{"formula": "TiHf2C3", "sg": "I4/mmm, no. 139", "case": "nitrogen on the carbon site (next to 5 Hf and 1 Ti), 1/15 substitution", "xc": "optB86b-vdW", "remark": "doubtful: it includes the strain energy of another functional's geometry", "substitution energy [eV]": -2.43}
{"formula": "B1 titanium monocarbide", "case": "tantalum on the titanium site, 1/16 substitution", "xc": "DFT (PBEsol)", "substitution energy [eV]": -0.03}
{"formula": "MAX-phase InZr2N", "case": "zinc on the indium site, 1/8 substitution", "xc": "PET-OMAD-S (machine-learned potential)", "substitution energy [eV]": 0.57}
{"formula": "InMo3Se3", "sg": "P63/m, no. 176", "case": "antimony on the molybdenum site, 1/12 substitution", "xc": "AM05", "remark": "doubtful: it includes the strain energy of another functional's geometry", "substitution energy [eV]": 2.69}
{"formula": "Ru4Ge3Si", "sg": "R3, no. 146", "case": "gallium on the silicon site, 1/4 substitution", "xc": "MACE-MPA-0 (machine-learned potential)", "substitution energy [eV]": 0.54}
{"formula": "W2NbTaS8", "sg": "P1, no. 1", "case": "molybdenum on the tungsten site (site 2 of 2), 1/4 substitution", "xc": "PET-MAD-S 1.6 (machine-learned potential)", "remark": "doubtful: it includes the strain energy of another functional's geometry", "substitution energy [eV]": -0.20}
{"formula": "SnIn2Au2Sb", "sg": "Pmm2, no. 25", "case": "lead on the indium site (site 1 of 4), 1/8 substitution", "xc": "SevenNet-0 (machine-learned potential)", "substitution energy [eV]": 0.18}
{"formula": "ThSbTe", "sg": "P4/nmm, no. 129", "case": "barium on the thorium site, 1/8 substitution", "xc": "r²SCAN+D3(BJ)-ATM", "remark": "doubtful: it includes the strain energy of another functional's geometry", "substitution energy [eV]": -0.93}